According to r²SCAN+rVV10//rev-vdW-DF2, the reaction Ru(acac)3* → Ru(CH3C(O)CHC(CH2)O)(acac)2* + H* on Ru(0001) precovered with 12.6 Si per nm² (1.59 nm² cell, acac: acetylacetonate) (remark: the same calculation in rev-vdW-DF2 missed its lab check on clean surfaces' barriers; the layer has a lower arrangement that the search missed; the barrier may be far too high, as the path may not begin at the reactant's lowest pose; the surface itself rearranges; the layer rearranges into a lower form than its reference; the search may have missed a lower arrangement of the layer; only an estimate, as no saddle converged) has a transition-state energy referenced to the vapor-phase reactant of -0.90 eV.

According to rev-vdW-DF2, the loss of one O atom from adsorbed MoO₂Cl₂ to the Mo(110) surface, leaving MoOCl₂* and O*, at a chlorine precoverage of 8.0 atoms per nm² (surface cell area 1.12 nm²) (remark: this method missed its lab check on clean surfaces' barriers; the saddle has no imaginary mode on a rigid slab; the layer rearranges into a higher form than its reference, and a lower one may exist) has a transition-state energy referenced to the vapor-phase reactant of -0.74 eV and a difference in gas-referenced transition-state energy between the covered and clean surfaces (covered − clean) of 3.96 eV.